Calculated properties

When O vacancy near the amorphous HfO₂/amorphous SiO₂ interface (2.7 Å into the amorphous HfO2 from interface 1) is calculated with TASK (remark: one site in one model; the same calculation in HSE06 missed its lab check), the E(+1/0) − EV, with EV of amorphous HfO₂ is 3.73 eV.

We ran HISS on O vacancy with 2 added H atoms near the amorphous HfO₂/amorphous Al₂O₃ interface (0.1 Å into the amorphous Al2O3 from interface 1) (remark: one site in one model; a metastable level in HSE06; a nearby site is lower; a lower state of another sort isn't counted; the same calculation in HSE06 missed its lab check) and found that its E(+2/+1) − EV, with EV of amorphous HfO₂ is 5.42 eV.

When a vacant Ge site near the boundary between HfO₂ and a Ge(001) substrate (3.2 Å into the Ge from interface 1, the upper (001) face of Ge against HfO2, at a site bonded to 4 Ge) is calculated with HSE06 hybrid DFT (remark: one site in one model; one charge is only metastable; includes a wider rearrangement of the stack; an unsure charge correction; this method missed its lab check), the E(+3/+2) − EV, with EV of amorphous HfO₂ is 1.83 eV, the energy from the +3/+2 transition level up to the amorphous HfO₂ CBM is 3.72 eV, the trap energy ET − EV for the +1/0 transition, referenced to the Ge valence band is 0.98 eV, the (+1/0) charge transition level below the CBM of Ge is -0.31 eV, the E(+1/0) − EV, with EV of amorphous HfO₂ is 2.83 eV and the energy from the +1/0 transition level up to the amorphous HfO₂ CBM is 2.73 eV.

When interstitial In near the a-HfO₂/a-InGaZn₄O₇ interface (2.7 Å into the amorphous HfO2 from interface 1, bonded to 5 O at charge +3, bonded to 2 Hf + 3 O at charge +1) is calculated with HSE06 hybrid DFT (remark: one site in one model; one charge is only metastable; not converged with the cell's size; this method missed its lab check), the E(+3/+1) − EV, with EV of amorphous HfO₂ is 3.42 eV, the energy from the +3/+1 transition level up to the amorphous HfO₂ CBM is 2.14 eV, the E(+2/+1) − EV, with EV of amorphous InGaZn₄O₇ is 2.61 eV, the energy from the +2/+1 transition level up to the amorphous InGaZn₄O₇ CBM is -0.13 eV, the E(+2/+1) − EV, with EV of amorphous HfO₂ is 2.39 eV and the energy from the +2/+1 transition level up to the amorphous HfO₂ CBM is 3.16 eV.